Compound, Space group, Method, Shear modulus μ [GPa], E [GPa]
V5C2, "C2/c, #15", r2SCAN, 127, 329